Calculated properties

We ran OFR2 on CoNi2Ga (space group P4/mmm, #123) (-1% [001] uniaxial strain) and found that its magnetic moment is 0.5 Bohr magnetons per atom.